Compound & Symmetry & System & Functional & Remark & Result \\
\hline
a-In-Zn-O (cation ratio In:Zn = 1:2) & - & O atom (bonded to 1 In and 2 Zn; 2.69 Å from the defect) at interstitial H (charge -1; as a hydroxyl; nearest metals Zn at 2.3 Å, Zn at 2.6 Å, Zn at 2.6 Å, Zn at 2.6 Å and Zn at 2.7 Å) & r2SCAN & such values missed their lab check; a learned potential made the glass; it may ionize in a larger cell; metals trap two of the electrons, and in HSE06 such forms are almost never as stable as charge +1 & quadrupole coupling C_Q of ¹⁷O 3.72 MHz; field-gradient asymmetry η 0.47 \\
an extra Cl atom in amorphous MoN & - & in one cell, at the most stable site, with nearby atoms Mo 2.54, Mo 2.58, Mo 2.58, N 2.91 Å away & r2SCAN & a most stable site has a host atom moved to another place, and a lower one may have been missed; a learned potential made the glass & Bader charge of Cl -0.64 e; rough partial volume of Cl 5.2 Å³; largest displacement of a host atom (one of N) 3.06 Å \\
ordered Hf$_{0.5}$Zr$_{0.5}$O$_{2}$ & Pc, no. 7 & pair made of the O self-interstitial and the O self-interstitial, polar orthorhombic phase, Hf and Zr in alternate (001) planes, charge +1, spin 1/2, about C1 symmetry, nucleus: O with 2 Hf at 2.04 to 2.15 Å and 1 Zr at 2.19 Å, 2.44 Å from the atom with the most spin & PBEsol on HSE06 geometries & this charge is never the stable one & isotropic ¹⁷O hyperfine coupling a -5.15 MHz; axial ¹⁷O hyperfine coupling b (A∥ = a + 2b) -12.4 MHz; quadrupole coupling eQVzz/h of ¹⁷O 0.95 MHz; net spin on the atom (in its Voronoi cell) 0.079 electrons \\
amorphous SiO$_{2}$ film surface with an areal OH density of 4.1/nm² & - & reaction [C2H3O2]* + MoOF4 → F* + [C2H3O2]MoOF3 at a full inhibitor layer of acetic acid (bound by AcOH + OH* → C2H3O2* + H2O; 3.4 per nm²), 1.45 nm² cell, gas at 10 Pa & transition-state theory on optB88-vdW//r²SCAN+rVV10 & not checked against measurements; from a constrained structure, not a true saddle; one patch of a glass that a learned potential made; the slab has a lower form; with estimated vibrations & log10 of the net rate per site in s⁻¹, ignoring competing reactions (250 °C) 3.4; log10 of the net rate per site in s⁻¹, ignoring competing reactions (400 °C) 2.5; log10 of the net rate per site in s⁻¹, ignoring competing reactions (550 °C) 1.9 \\
W & Im$\bar{3}$m, no. 229 & O bound to a monovacancy, O next to 5 W & r2SCAN & - & vibrational energy ħω of O in the fixed host (lowest of three modes) 41 meV; vibrational energy ħω of O in the fixed host (middle of three modes) 41 meV; vibrational energy ħω of O in the fixed host (highest of three modes) 63 meV \\
θ-CuAl$_{2}$(001) slab with Al termination and a C$_{2}$H$_{5}$ adsorbate layer & - & 1.46 nm² cell & rev-vdW-DF2 & not checked against measurements & mean formation energy per adsorbate (0.7 per nm², against CH4(g) and H2(g)) 0.85 eV; mean formation energy per adsorbate (1.4 per nm², against CH4(g) and H2(g)) 0.83 eV; mean formation energy per adsorbate (2.7 per nm², against CH4(g) and H2(g)) 0.81 eV \\
Si(100)-(2×1), with one F on each dimer atom & - & etch step (*Si)SiF3 + Cl2(g) → *SiCl + SiClF3(g) (Cl2 breaking the last Si-Si back bond; once the site has reacted with 2 F2), 1.18 nm² cell & r²SCAN+rVV10 & its k-points omit Γ, so the gap may be too wide; may include the relief of strain in an etched pit & highest occupied level of the slab (after the step, with any gaseous product gone, relative to vacuum) -6.79 eV; lowest unoccupied level of the slab (after the step, with any gaseous product gone, relative to vacuum) -5.22 eV \\
a-In-Zn-O (cation ratio In:Zn = 1:1) & - & In atom (bonded to 5 O; 3.10 Å from the defect) at interstitial H (charge -1; as H on metal; nearest metals Zn at 1.8 Å, In at 1.9 Å, Zn at 2.0 Å, Zn at 3.0 Å and In at 3.1 Å) & r2SCAN & such values missed their lab check, which had only other elements; a learned potential made the glass; it may ionize in a larger cell; usually not the lowest form at this charge; the sign means little, as η is near 1 & quadrupole coupling C_Q of ¹¹⁵In -179 MHz; field-gradient asymmetry η 0.98 \\
H-covered 4H-SiC(000-1) with bilayer steps & - & reaction SiCl2(g) + H* → SiHCl2* (insertion in a surface bond) at a surface Si atom at a step's edge, 2.62 nm² cell & RPBE//r²SCAN+rVV10 & not checked against measurements & adsorption energy before reaction (negative if bound) -0.07 eV; reaction energy (from the separated reactants to the product) -0.78 eV \\
the gas-phase ion-pair formation e⁻ + Te(CF3)Cl → TeCl⁻ + CF3⁺ + e⁻ & - & - & PBE0-D3(BJ)//ωB97X-D3(BJ) & not checked against measurements & thermochemical threshold energy at 0 K 8.80 eV \\
monoclinic HfO$_{2}$ & - & Mo at the Hf position, net spin 1 μB at charge +1 and 2 μB at charge 0 & HSE06 + one-dimensional multiphonon theory & other routes probably dominate; such values missed their lab check badly, and real capture can be far faster & direct multiphonon capture cross-section at 300 K (electron capture at charge +1) 2.1e-23 cm²; direct multiphonon capture cross-section at 150 K (electron capture at charge +1) 3.2e-24 cm²; direct multiphonon capture cross-section at 450 K (electron capture at charge +1) 2.5e-22 cm²; direct multiphonon capture coefficient at 300 K (electron capture at charge +1) 2e-16 cm³/s; activation energy of the capture cross-section near 300 K (electron capture at charge +1) 0.13 eV \\
gas-phase reaction Al(CH3CH(CH3)O)(N(CH3)2)2 → Al(CH3CH(CH2)O)(N(CH3)2) + HN(CH3)2 & - & - & CCSD(T)//PBE0-D3(BJ) & not checked against measurements & reaction enthalpy at 298 K 176.2 kJ/mol \\
C & Fd-3m & Sc on C's site, charge -1, no free-carrier scattering, 1e20 defects/cm³ & PBEsol (partly with r²SCAN force constants) + T-matrix and Boltzmann transport & the same calculation in r2SCAN missed its lab check on dopants that give free carriers; may not be converged in the phonon mesh; from a small supercell, whose images affect the defect strongly & lattice thermal conductivity at 300 K (with only the defect's mass change) 766 W/(m K); lattice thermal conductivity at 300 K (with only the defect's force-constant change) 508 W/(m K) \\
the reaction BOC(CH3)(CHC(CH3)(O))* → acac* + B* on Ir(111) & - & acac: acetylacetonate & rev-vdW-DF2 & this method missed its lab check & activation barrier from the adsorbed reactant 1.72 eV \\
CoSi$_{2}$ & Fm$\bar{3}$m, no. 225 & freestanding NW (wire axis ∥ [100], D = 1.04 nm), 36 atoms per repeat, as Co12Si24 & PBEsol on rescaled r²SCAN geometries & this method missed its lab check on elements' work functions & work function 4.59 eV \\
LuRu & Pm$\bar{3}$m, no. 221 & r2SCAN structure & r²SCAN + spin-orbit coupling + Boltzmann transport with a constant mean free path & the same calculation in r2SCAN missed its lab check & ordinary weak-field Hall coefficient at 295 K (negative if electron-like) 1.06 ×10⁻¹⁰ m³/C \\
the reaction Rh(CO)* → Rh* + CO* on Al/Rh-terminated RhAl(110) & - & - & harmonic transition-state theory on r²SCAN+rVV10//rev-vdW-DF2 & the same calculation in rev-vdW-DF2 missed its lab check on barriers & log10 of the forward rate constant in s⁻¹ (200 °C) 8.6; log10 of the forward rate constant in s⁻¹ (300 °C) 9.2; log10 of the forward rate constant in s⁻¹ (400 °C) 9.7; log10 of the backward rate constant in s⁻¹ (300 °C, per site at unit coverages) 10.7 \\
polar orthorhombic (Pca21) HfO2 with uncompensated vacancies on 4.69% of the O sites & - & stress-free, Hf32O61 cell, uniform polarization reversal through the tetragonal structure & r²SCAN+rVV10 & this method missed its lab check; real films switch at far lower fields & intrinsic coercive field from the path's steepest slope (forward) 19.1 MV/cm; intrinsic coercive field from the path's steepest slope (backward) 19.1 MV/cm \\
NbC & Fm-3m & interstitial W & optB86b-vdW on r²SCAN geometries & not checked against measurements & solution energy (against bulk W) 10.18 eV \\
fluorinated bixbyite In$_{2}$O$_{3}$(111) with 3.4 F/nm² & - & reaction In(HCOO)2* + F* + HCOOH(g) → In(HCOO)3* + HF(g) at a top In atom (originally bonded to 3 O and 3 F), 1.78 nm² cell & r²SCAN+rVV10 & not checked against measurements; a state may be metastable & reaction energy of the ligand's uptake 0.00 eV \\
one chlorine atom introduced into the amorphous Ta$_{36}$Si$_{14}$N$_{50}$ structure & - & in one cell, at the most stable site, with nearby atoms Ta 2.52, Ta 2.54, Ta 2.75, N 2.84, Ta 2.86, N 2.87, N 2.88 Å away, without zero-point energy & r2SCAN & not checked against measurements; a most stable site has a host atom moved to another place, and a lower one may have been missed; a learned potential made the glass & solution energy at the most stable site (per atom, from Cl2 gas) -1.72 eV \\
baddeleyite (ZrO$_{2}$) & - & pair made of a missing O atom and Si at the Zr position, charge +2, on the O site with 4 Zr at 2.15 to 2.27 Å and the O site with 3 Zr at 2.05 to 2.16 Å, atom: Zr with 6 O at 2.02 to 2.24 Å, 2.2 Å from the defect & r²SCAN ΔSCF & such values missed their lab check, which had only other elements & core-level Zr 3d binding-energy shift (relative to the perfect crystal) 0.61 eV; initial-state part of the Zr 3d shift (relative to the perfect crystal) 0.60 eV; final-state (screening) part of the Zr 3d shift (relative to the perfect crystal) 0.01 eV \\
AlCl₃ on GaN(0001) where each top Ga atom carries either OH (three in four) or H₂O (one in four) & - & associative (non-dissociative) adsorption at 0.95 nm⁻² & ωB97M-V//r²SCAN+rVV10 & not checked against measurements; the slab has an unscreened polarization field; counts from the monomer, though the vapour can be largely dimers; the surface is metastable, as it has a lower form; a bond of the surface opens & adsorption energy (negative if bound) -2.93 eV \\
Ru(0001)-(2×2) with 0.25 ML of O in hcp sites & - & C atom (bonded to H, C and N, and to Ru of the surface; one of 2 alike) of intact adsorbed 1,3-dimethylimidazol-2-ylidene, coverage 0.99 per nm² & r²SCAN ΔSCF on r²SCAN+rVV10 geometries & not checked against measurements; a bond of the surface opens & core-level C 1s binding-energy shift (relative to C bonded to H, C and N in gaseous IMe, after adding the adsorbate-free surface's work function) -0.21 eV; initial-state part of the C 1s shift (relative to C bonded to H, C and N in gaseous IMe, after adding the adsorbate-free surface's work function) 2.65 eV; final-state (screening) part of the C 1s shift (relative to C bonded to H, C and N in gaseous IMe, after adding the adsorbate-free surface's work function) -2.86 eV \\